First-principles data

r²SCAN+rVV10 with HSE06 band edges gives the Os(10-10)–1L phosphorene interface (remark: the sheet didn't stay whole; this method failed a lab check: a barrier's change between two contacts, against spectra) a ΦBn of 0.803 eV and a ΦBp of 0.715 eV.
r²SCAN with HSE06 band edges gives the Pt2Si/InGaP2(001) interface (remark: this method failed a lab check: a barrier's change between two contacts on one III–V crystal; this method failed a lab check: a barrier's change between two nitrides or other such compounds on Si or Ge) a ΦBn of 1.22 eV and a ΦBp of 0.509 eV.
r²SCAN+rVV10 with HSE06 band edges gives P-3m1 TiSe2(0001) on Fm-3m NaI(100) (remark: this method failed a lab check: a barrier's change between two metals on one substrate) a ΦBn of 3.82 eV and a ΦBp of 0.645 eV.
r²SCAN+rVV10 with HSE06 band edges gives the cubic YPt2(111)/TiO2(101) [P42/mnm] interface (remark: this method failed a lab check: a barrier's change between two metals on one substrate) a ΦBn of 0.405 eV and a ΦBp of 2.97 eV.
r²SCAN+rVV10 with HSE06 band edges gives the cubic Al(111)/orthorhombic Ca2SnO4(010) interface (remark: this method failed a lab check: a barrier's change between two metals on one substrate) a ΦBn of 1.25 eV and a ΦBp of 3.23 eV.
r²SCAN+rVV10 with HSE06 band edges gives Na(110) deposited on KBr(001) a ΦBn of 0.947 eV.
r²SCAN+rVV10 with HSE06 band edges gives the Ta2Se–1L PdS2 interface (remark: this method failed a lab check: a barrier's change between two contacts, against spectra) a ΦBn of 0.391 eV and a ΦBp of 1.85 eV.
r²SCAN+rVV10 with HSE06 band edges gives the Rh(111)–1L ZrNCl interface (remark: this method failed a lab check: a barrier's change between two contacts, against spectra) a ΦBn of 0.190 eV and a ΦBp of 2.69 eV.
r²SCAN+rVV10 with HSE06 band edges gives the cubic Na(111)/rhombohedral CaGa2As2(10-14) interface, coincidence cell 2 (remark: this method failed a lab check: a barrier's change between two metals on one substrate) a ΦBn of 0.735 eV and a ΦBp of -0.332 eV.
r²SCAN with HSE06 band edges gives Cr3Si on GaSb(001) (remark: this method failed a lab check: a barrier's change between two contacts on one III–V crystal; this method failed a lab check: a barrier's change between two nitrides or other such compounds on Si or Ge) a ΦBn of 0.132 eV and a ΦBp of 0.405 eV.
r²SCAN+rVV10 with HSE06 band edges gives the cubic SrPd2(110)/tetragonal CuBSe2(101) interface (remark: this method failed a lab check: a barrier's change between two metals on one substrate) a ΦBn of 1.49 eV and a ΦBp of 0.852 eV.
r²SCAN+rVV10 with HSE06 band edges gives the Ag(111)–1L SnS2 interface (remark: this method failed a lab check: a barrier's change between two contacts, against spectra) a ΦBn of 0.138 eV and a ΦBp of 2.33 eV.
r²SCAN+rVV10 with HSE06 band edges gives the tetragonal ZrH2(112)/tetragonal SnO(001) interface (remark: this method failed a lab check: a barrier's change between two metals on one substrate) a ΦBn of -0.311 eV and a ΦBp of 0.553 eV.
r²SCAN+rVV10 with HSE06 band edges predicts that Pm-3m LaZn(100) on I-4 ZnGa2S4(100) (remark: this method failed a lab check: a barrier's change between two metals on one substrate) has a ΦBn of 0.901 eV and a ΦBp of 2.67 eV.
r²SCAN+rVV10 with HSE06 band edges predicts that the cubic Cu(100)/tetragonal Cu2WS4(001) interface (remark: this method failed a lab check: a barrier's change between two metals on one substrate) has a ΦBn of 0.556 eV and a ΦBp of 1.75 eV.
r²SCAN+rVV10 with HSE06 band edges predicts that the hexagonal Dy(0001)/rhombohedral AlF3(0001) interface (remark: this method failed a lab check: a barrier's change between two metals on one substrate; 4f levels left out) has a ΦBn of 2.48 eV and a ΦBp of 8.27 eV.